Calculated properties

Compound & Case & Theory & Remark & ω$_{harm}$ [cm⁻¹] \\
\hline
alpha-cristobalite SiO$_2$ (101) surface carrying 4.9 × 10¹⁴ single silanols/cm² & band of the torsion of OH bonded to Si (one mode per cell) at the reacting site before the step O-HfCl3* + H2Se → O-HfCl2(SeH)* + HCl (earlier: HfCl4 binds at O-H and loses Cl as HCl), 1.6 nm² cell & HSE06-D3(BJ) & such values missed their lab check in r2SCAN+rVV10 & 510 \\